Simulation summary

crystal; symmetry; system; method; result
Sn2Ge3SiN8; R3m; neutral Ge vacancy, 28-atom cell; HISS; "computed widest DOS gap near the Fermi level EF 0.677 eV; computed highest occupied to lowest unoccupied eigenvalue gap 0.677 eV; cell spin magnetic moment 4 Bohr magnetons; largest atomic spin magnetic moment 0.664 Bohr magnetons"
RuCo4Cu9; P-6m2; Ag substituting for Cu (site 4 of 5), 3.7% Ag; GGA-PBEsol; "electronic density of states near the Fermi level (within about 0.4 eV) 0.853 states/eV per atom; spin polarization P close to the Fermi level -45.95 %; cell spin magnetic moment 18.53 Bohr magnetons; largest atomic spin magnetic moment 1.648 Bohr magnetons"
Au2Tm(0 0 1) slab; I4/mmm, no. 139; 9.0 Å film; TASK; net magnetic moment μ 0.46 Bohr magnetons per atom
Hf5SSe9; Cm, no. 8; two-dimensional crystal, 2 layers; HSEsol; computed Eg^dir 1.312 eV